With PET-OMAD-S (machine-learned potential), we obtain for trigonal PbGeCSe (space group P3m1) (remark: doubtful: it includes the strain energy of another functional's geometry) an enthalpy of formation of 0.4 eV atom⁻¹.
Calculations on Ba2TiSnO6 (space group Pmm2) with GGA-PBEsol (remark: doubtful: it includes the strain energy of another functional's geometry) yield an enthalpy of formation of -2.7 eV atom⁻¹.
With GGA-PBE, we obtain for Ga3Al3NAs5 (space group Pmm2) (+0.8% biaxial strain in the (001) plane) an average electron effective mass of 0.19 m_e.
With GGA-PBE, we obtain for tetragonal AgZn (space group P4/mmm) (Cmmm starting structure) a density of states within about 0.2 eV of the Fermi energy of 0.242 states/eV per atom.
Calculations on LaTiSi2 (space group Pmn21) (+1% biaxial strain in the (001) plane, other dimensions held) with PET-OMAD-S (machine-learned potential) yield a strain-induced change in total energy of 2.697 meV atom⁻¹ and a half-trace of the in-plane stress tensor (compression negative) of 2.212 GPa.
With GGA-PBE, we obtain for CuAu-type InGaP2 (under biaxial strain of +1% in the (001) plane) (remark: doubtful) a static relative permittivity of 15.
Calculations on tetragonal KNaNiF4 (space group I4mm) (under uniaxial strain of +2% in the [110] direction) with GGA-PBEsol yield a magnetization M of 0.3 μB/atom.
With Tersoff (force field), we obtain for SiGe (space group Pmc21) a modulus of rigidity (Hill average) of 55.87 GPa and a VRH-averaged elastic modulus E of 137.9 GPa.
Calculations on TiGa3 (space group Pm-3m) with GGA-PBEsol yield a density of states within about 0.2 eV of the Fermi energy of 0.549 states/eV per atom.
With GGA-PBEsol, we obtain for WMoSi4 (space group C2/m) a density of states within about 0.2 eV of the Fermi energy of 0.085 states/eV per atom.
With GFN1-xTB (tight binding), we obtain for zinc-blende CuCl (space group F-43m) (-0.75% biaxial strain in the (110) plane) a theoretical band gap of 1.8 eV. Measurements on unstrained CuCl (γ, F-43m) find a band gap of 3.39 eV.
With GGA-PBEsol, we obtain for HgZnSnS4 (space group I-4) (-1.5% uniaxial strain along [110]) a strain-induced change in total energy of 0.767 meV atom⁻¹ and a σ_uniaxial (tensile > 0) of -0.628 GPa.